rVV10 run on Ti4STe7 (P3m1) finished: formation enthalpy = -0.63 eV/atom
DFT-r2SCAN run on AgSc₃Lu₂Se₈ (R3m, No. 160) finished: formation enthalpy = -1.78 eV/atom
r2SCAN+D3(BJ) run on Zn₂AsBr (I4̄2d, No. 122) finished: formation enthalpy = -0.55 eV/atom
DFT-HSE06 run on GaCu₂Ge₃ (P4̄m2, No. 115) finished: formation enthalpy = 0.12 eV/atom
DFT-PBEsol run on Au₃AgLi₄Se₄ (C2/m, No. 12) finished: formation enthalpy = -0.59 eV/atom
DFT-HSE06 run on SrScGa (P4/nmm) (remark: doubtful: it includes the strain energy of another functional's geometry) finished: formation enthalpy = -0.44 eV/atom
WC run on NiFe₂ (Cmmm, No. 65) (remark: doubtful: it includes the strain energy of another functional's geometry) finished: formation enthalpy = 0.01 eV/atom
SCAN run on TaReMoP3 (Cm) (remark: doubtful: it includes the strain energy of another functional's geometry) finished: formation enthalpy = -0.56 eV/atom
DFT-HSE06 run on TiWSiGe₃ (Amm2, No. 38) (remark: doubtful: it includes the strain energy of another functional's geometry) finished: formation enthalpy = -0.18 eV/atom
DFT-r2SCAN run on Ti6AgSn (P-6m2) finished: formation enthalpy = -0.12 eV/atom
r2SCAN+D3(BJ) run on ReMo₂S₅Te (Cm, No. 8) finished: formation enthalpy = -0.74 eV/atom
MS-B86bl run on CuMgKS₂ (P2/c, No. 13) (remark: doubtful: it includes the strain energy of another functional's geometry) finished: formation enthalpy = -0.99 eV/atom
RPA@r2SCAN run on Cu2In2SO3 (Cm) (remark: doubtful: the cells may differ in a second way, such as a distortion that only some of them made, so their differences needn't come from the stated change) finished: formation enthalpy = -1.10 eV/atom
DFT-HSE06 run on Cs₂SeN₂ (R3̄m, No. 166) finished: formation enthalpy = -0.67 eV/atom
PET-OMAD-S (machine-learned potential) run on Sn₂In₂AuSb (R3̄m, No. 166) finished: formation enthalpy = -0.04 eV/atom
SCAN+rVV10 run on B₄AlP₃As₂ (R3m, No. 160) (remark: doubtful: it includes the strain energy of another functional's geometry) finished: formation enthalpy = -0.23 eV/atom